Compound	Symmetry	Case	Theory	Remark	Electron band mass [m₀]
GeSi7	R3m	-	LAK	-	0.28
NbVO$_{5}$ (niobium vanadium oxide)	Cm	-	GGA-PBE	-	1.57
CaZnO$_{2}$ (calcium zinc oxide)	P$\bar{6}$m2	-	GGA-PBEsol	-	0.20
Ta3VO10	Pm	-	GGA-PBE	doubtful	2.63
ordered Mg$_{0.4}$Zn$_{0.6}$S	R3m	+3% biaxial strain in the (0001) plane	GGA-PBE	-	0.19
GaAlPSb	Pmm2	-	GGA-PBEsol	doubtful: the gap is so narrow that the bands may be inverted	0.15
PbSrZr2O6	P4/mmm	on the lattice of BaSrZr2O6	SCAN	-	0.83
BiAlPAs	P3m1	-	LAK	-	0.29
BaCaHf$_{2}$O$_{6}$ (barium calcium hafnium oxide)	Pm	+2.25% uniaxial strain along [010], other dimensions held	GGA-PBEsol	-	0.56
MgAg$_{2}$GeTe$_{4}$	I$\bar{4}$	-	GGA-PBEsol	doubtful: the gap is so narrow that the bands may be inverted	0.04
Ti$_{2}$Si$_{3}$C$_{5}$	R3m	-	GGA-PBEsol	-	0.70
alpha-MoO3	Pnma	+3.6% shear strain between [010] and [100]	LDA	-	0.72